cubic Mo3Al in Pm-3n, no. 223, Pd diffusion via vacancies, on Mo's site, paired with a vacancy of Mo
functional: RPBE on r2SCAN geometries
remark: not checked against measurements
solute-vacancy binding energy (positive if they attract): 0.97 eV

WC in P-6m2, Rh migration by the vacancy mechanism, on C's site, paired with a vacancy of C
functional: RPBE on r2SCAN geometries
remark: not checked against measurements; the host rearranges differently round the pair and the lone vacancy
solute-vacancy binding energy (positive if they attract): 1.11 eV